Computed values

formula, space group, system, theory, remark, result
La₄MnOSe₆, #186, "sulfur substitutional on selenium (5-fold site), 1/12 substitution", DFT (r2SCAN), -, M_tot per cell 10 μB; highest spin moment of any atom 4.392 μB
wolframite indium tantalate, #13, "germanium substitutional on indium, 1/4 substitution", N12, doubtful, M_tot per cell 0.354 μB; highest spin moment of any atom 0.097 μB
TiSn₄S₇Se₃, #156, "phosphorus substitutional on selenium (site 1 of 3), 16.7% P substitution", r2SCAN+rVV10, doubtful, M_tot per cell 0.102 μB; highest spin moment of any atom 0.038 μB
UNiO4, Imma, "neutral Ni-on-U antisite, 24-atom cell", DFT (r2SCAN), -, M_tot per cell 6 μB; highest spin moment of any atom 1.290 μB
SnClBr, #62, "neutral chlorine interstitial, 24-site supercell", r2SCAN+rVV10, doubtful, M_tot per cell 0.333 μB; highest spin moment of any atom 0.070 μB
SrZrP₂O₈, #2, "hydrogen substitutional on oxygen (site 7 of 8), 1/32 substitution", DFT-PBEsol, -, M_tot per cell 1 μB; highest spin moment of any atom 0.315 μB
wurtz-stannite MgCu₂SiS₄, -, "hafnium substitutional on copper, 1/8 substitution", DFT (r2SCAN), -, M_tot per cell 1 μB
Ca2LaRuO6, R-3, "Re substituting for Ru, 1 in 4", DFT-PBEsol, doubtful, M_tot per cell 7.001 μB
InGa2Al2P5, Cm, "neutral P vacancy (next to 1 Al, 1 Ga and 2 In), 30-atom cell", DFT (r2SCAN), -, M_tot per cell 1 μB; highest spin moment of any atom 0.174 μB
SrGeN₂, #122, "neutral missing strontium atom, 32-site supercell", DFT-PBEsol, "doubtful: the moment doesn't fit the electron count, so bands are partly filled on this k-mesh", M_tot per cell 1.333 μB; highest spin moment of any atom 0.077 μB
KNaSn₂Cl₆, #146, "neutral potassium antisite on the tin site (6-fold site), 30-site supercell", DFT-PBEsol, "doubtful: the moment doesn't fit the electron count, so bands are partly filled on this k-mesh", M_tot per cell 0.556 μB; highest spin moment of any atom 0.130 μB
Cs₂LiRhCl₆, #164, "sulfur substitutional on chlorine, 1/18 substitution", r2SCAN+D3(BJ), -, M_tot per cell 1 μB; highest spin moment of any atom 0.475 μB